initially uncovered monoclinic-phase HfO2 (-111) facet following adsorption of 10.7 HBr per square nanometre, reaction HBr(g) → HBr(surface, split or whole), 1.31 nm² surface cell by RPBE//r2SCAN+rVV10 (remark: not checked against measurements; a rebuilt layer, which a real surface needn't reach) => coverage-averaged reaction energy, 0 → this coverage -0.33 eV, mean ΔE_rxn from 6.9 nm⁻² up to this coverage 0.13 eV